{"formula": "Ag₃O₆Se", "sg": "Cmc2₁", "xc": "DFT-r2SCAN", "Ag 4d PDOS at E_F (states/eV/Ag atom)": 0.27, "Se 4p PDOS at E_F (states/eV/Se atom)": 0.007, "O 2p PDOS at E_F (states/eV/O atom)": 0.14}
{"formula": "ordered Na₀.₅Li₀.₅AcTe₂", "sg": "P2/m", "xc": "r²SCAN+rVV10", "theoretical minimum direct band gap [eV]": 1.77, "bandgap calculated with spin–orbit coupling (SOC) [eV]": 1.56}
{"formula": "Ni₈Mg₂YSr", "sg": "R3m", "xc": "DFT-r2SCAN", "modulus of rigidity [GPa]": 51.8, "Young's modulus [GPa]": 135, "ν": 0.31, "mass density [g/cm^3]": 6.68, "K [GPa]": 117, "A^U": 0.11}
{"formula": "Zn₃La", "sg": "R-3m", "xc": "DFT-r2SCAN", "La 5d PDOS at E_F (states/eV/La atom)": 1.14, "La 4f PDOS at E_F (states/eV/La atom)": 0.14, "Zn 3d PDOS at E_F (states/eV/Zn atom)": 0.011}
{"formula": "Sn₄Co", "sg": "Fdd2", "xc": "DFT-r2SCAN", "unscreened plasma frequency [eV]": 3.62, "rms band velocity at the Fermi level [×10⁵ m/s]": 4.97, "ρλ [×10⁻¹⁶ Ω m²]": 20.3, "smallest principal plasma frequency [eV]": 2.97, "largest principal plasma frequency [eV]": 4.38, "ρλ along the most favorable axis [×10⁻¹⁶ Ω m²]": 14.5}
{"formula": "Pb2PaMoO6", "sg": "C2/m", "xc": "r²SCAN+U", "electron effective mass at 5° from the normal to the bc plane [m₀]": 0.26, "m_e*[010] [m₀]": 0.40, "effective mass of electrons at an angle of 5° to the crystallographic c axis [m₀]": 0.72}
{"formula": "SnZrCl₆", "sg": "P-31c", "xc": "r²SCAN+rVV10", "theoretical minimum direct band gap [eV]": 2.91, "bandgap calculated with spin–orbit coupling (SOC) [eV]": 2.85}
{"formula": "Ga₅Ag₆", "sg": "C2/m", "xc": "DFT-r2SCAN", "unscreened plasma frequency [eV]": 6.30, "rms band velocity at the Fermi level [×10⁵ m/s]": 9.33, "ρλ [×10⁻¹⁶ Ω m²]": 12.4, "smallest principal plasma frequency [eV]": 4.86, "largest principal plasma frequency [eV]": 6.97, "ρλ along the most favorable axis [×10⁻¹⁶ Ω m²]": 10.4}
{"formula": "Rh₃NiGe₄", "sg": "Pm", "xc": "DFT-r2SCAN", "heat of formation [eV/atom]": -0.49}
{"formula": "Ta₄Mn₁₁O₂₁", "sg": "P-3c1", "xc": "r²SCAN+U", "C11 [GPa]": 242, "C12 [GPa]": 140, "C13 [GPa]": 99.6, "C33 [GPa]": 232, "C44 [GPa]": 43.7, "C14 [GPa]": -7.0}
{"formula": "VAgI₃", "sg": "R-3", "xc": "r²SCAN+U+rVV10 shifted to the HSE06 gap", "photon energy at which the direct absorption coefficient reaches 1 μm⁻¹ [eV]": 3.57, "theoretical optical absorption onset relative to E_g [eV]": 0.24, "photon energy at which the direct absorption coefficient reaches 10 μm⁻¹ [eV]": 4.12, "α_direct at λ = 589 nm [per μm]": 0.00, "theoretical maximum power conversion efficiency of a 0.5 μm thick solar cell from direct absorption [%]": 0.9}
{"formula": "SnNi₂Mg₂", "sg": "Immm", "xc": "DFT-r2SCAN", "unscreened plasma frequency [eV]": 5.10, "rms band velocity at the Fermi level [×10⁵ m/s]": 6.26, "ρλ [×10⁻¹⁶ Ω m²]": 12.7, "smallest principal plasma frequency [eV]": 3.98, "largest principal plasma frequency [eV]": 6.62, "ρλ along the most favorable axis [×10⁻¹⁶ Ω m²]": 7.99}
{"formula": "FeNiPd6", "sg": "P4/mmm", "xc": "DFT-r2SCAN", "saturation magnetization [T]": 0.66, "spin polarization P at the Fermi energy [%]": -61}
{"formula": "FeZnBaF₇", "sg": "P2₁/c", "xc": "r²SCAN+U", "mean local plus induced spin moment per Fe atom [μ_B]": 5}
{"formula": "SnZrS₂", "sg": "R-3m", "xc": "DFT-r2SCAN", "number of 4d electrons per zirconium atom in filled states": 2.9, "number of 5s electrons per tin atom in filled states": 1.8, "centre of gravity of the occupied Sn 5s states with respect to the Fermi energy [eV]": -6.50, "number of 5p electrons per tin atom in filled states": 2.0, "centre of gravity of the occupied Sn 5p states with respect to the Fermi energy [eV]": -2.96, "number of 3p electrons per sulfur atom in filled states": 4.6}
{"formula": "Rh₂Ru₃FeTi₂B₂", "sg": "P2/m", "xc": "DFT-r2SCAN", "mean atomic volume [Å³ per atom]": 12.4}